Computed values

crystal; case; functional; remark; result
reaction CH3OH* → CH3O* + H* on Ru(0001) precovered with 0.6 p-cymene per nm²; 1.59 nm² cell, cymene: p-cymene; harmonic transition-state theory on rev-vdW-DF2; this method missed its lab check on clean surfaces' barriers; "log10 of the forward rate constant in s⁻¹ (200 °C) 8.0; log10 of the forward rate constant in s⁻¹ (300 °C) 8.9; log10 of the forward rate constant in s⁻¹ (400 °C) 9.5; log10 of the backward rate constant in s⁻¹ (300 °C, per site at unit coverages) 2.8"
Si2H6* → 2SiH3* step on Si-terminated Mo3Si(110) + 8.9 Si/nm²; 1.35 nm² cell; harmonic transition-state theory on r2SCAN+rVV10//rev-vdW-DF2; the same calculation in rev-vdW-DF2 missed its lab check on clean surfaces' barriers; "log10 of the forward rate constant in s⁻¹ (200 °C) 4.6; log10 of the forward rate constant in s⁻¹ (300 °C) 5.8; log10 of the forward rate constant in s⁻¹ (400 °C) 6.6; log10 of the backward rate constant in s⁻¹ (300 °C, per site at unit coverages) -6.1; log10 of the reaction probability per collision from the gas (300 °C) -5.7"
dissociation step *SiHOCH(CH3)2 → *CH3CH(CH3)O + *SiH on the (0001) facet of Ti5Si3 terminated by both Si and Ti; -; harmonic transition-state theory on r2SCAN+rVV10//rev-vdW-DF2; "the same calculation in rev-vdW-DF2 missed its lab check on barriers; run without spin, with rev-vdW-DF2's change with spin added; the program warned about an electronic state; the barrier may be too low, as DFT didn't follow the whole path"; "log10 of the forward rate constant in s⁻¹ (200 °C) 8.5; log10 of the forward rate constant in s⁻¹ (300 °C) 9.3; log10 of the forward rate constant in s⁻¹ (400 °C) 9.9; log10 of the backward rate constant in s⁻¹ (300 °C, per site at unit coverages) -0.2"
WSi2(112) surface reaction WO2Cl2* → WO2Cl* + Cl* (tetragonal structure, Si-terminated slab, 14.5 at./nm² of preadsorbed Si); 1.24 nm² cell; harmonic transition-state theory on optB88-vdW//rev-vdW-DF2; "the same calculation in rev-vdW-DF2 missed its lab check on clean surfaces' barriers; the surface itself rearranges; the search may have missed a lower arrangement of the layer; may be too fast, as any rise to the separated fragments isn't counted"; "log10 of the forward rate constant in s⁻¹ (200 °C) 5.0; log10 of the forward rate constant in s⁻¹ (300 °C) 6.2; log10 of the forward rate constant in s⁻¹ (400 °C) 7.0"
CH2C(O)CHC(O)O* → CH2C(O)CHCO* + O* on Rh(100); -; harmonic transition-state theory on r2SCAN+rVV10//rev-vdW-DF2; the same calculation in rev-vdW-DF2 missed its lab check on barriers; "log10 of the forward rate constant in s⁻¹ (200 °C) -0.7; log10 of the forward rate constant in s⁻¹ (300 °C) 1.7; log10 of the forward rate constant in s⁻¹ (400 °C) 3.5; log10 of the backward rate constant in s⁻¹ (300 °C, per site at unit coverages) -0.7"
Hf(NH)I + H → Hf(NH) + HI reaction with all species adsorbed on Hf/N-terminated HfN(100); -; harmonic transition-state theory on rev-vdW-DF2; "this method missed its lab check on barriers; freeing the products takes more than this barrier; probably too high; only an estimate, as no saddle converged; a reactant or product has no intact minimum"; "log10 of the forward rate constant in s⁻¹ (200 °C, per site at unit coverages) -19.7; log10 of the forward rate constant in s⁻¹ (300 °C, per site at unit coverages) -13.7; log10 of the forward rate constant in s⁻¹ (400 °C, per site at unit coverages) -9.5"
reaction Mo(NH3)Cp2* → Mo(NH3)(Cp)* + (Cp)* on Mo/N-terminated β-Mo2N(001); -; harmonic transition-state theory on rev-vdW-DF2; "this method missed its lab check on barriers; an adsorbate's ring lies on the surface, and has nearly left its metal; the barrier may be far too high, as the path may not begin at the reactant's lowest pose; no saddle was found on the path"; "log10 of the forward rate constant in s⁻¹ (200 °C) 8.3; log10 of the forward rate constant in s⁻¹ (300 °C) 9.4; log10 of the forward rate constant in s⁻¹ (400 °C) 10.3"
reaction Ru(EtCp)* → Ru* + (EtCp)* on Al/Ru-terminated RuAl(110); -; harmonic transition-state theory on RPBE//rev-vdW-DF2; DFT didn't follow the whole path; "log10 of the forward rate constant in s⁻¹ (200 °C) -8.2; log10 of the forward rate constant in s⁻¹ (300 °C) -4.4; log10 of the forward rate constant in s⁻¹ (400 °C) -1.7; log10 of the backward rate constant in s⁻¹ (300 °C, per site at unit coverages) 8.2"